{"formula": "Hg5SeTe4", "sg": "I-4m2", "case": "+1.8% shear strain between [001] and [110]", "xc": "PET-OMat-S (machine-learned potential)", "strain energy E_s [meV atom⁻¹]": 0.766, "shear stress [GPa]": 0.376}